Computed values

Q: What does one-shot HSE06 on r2SCAN+rVV10 orbitals and geometries give for a polar o-phase (Pca21) HfO$_{2}$ (001) film with 6 layers of metal ions and vacuum on both sides (polar axis c, 1×2 cell, with 2 × (OH⁻ added on the positive face and H⁺ added on the negative face), doped with 2 Sc for Hf and 1 O vacancy per 52 Å² cell, dopants in the outermost cation layer at the polarization's positive face) (remark: not checked against measurements)?
A: The solution energy (taking up bixbyite Sc2O3 and giving off monoclinic HfO2) is 0.033 eV per Sc.